compound & case & theory & remark & result \\
\hline
aragonite-type lead carbonate & La_Pb center & r2SCAN with HSE06 band edges & - & ε(−/+) − Ev 3.81 eV; Ec − ε(−/+) 0.82 eV \\
CaFe2O4-type strontium yttrium oxide & Zr_Y center, 4c (0.08, 0.25, 0.89) & DD-RSH-CAM & further charges may be stable & ε(0/+) − Ev 6.26 eV; Ec − ε(0/+) 0.55 eV \\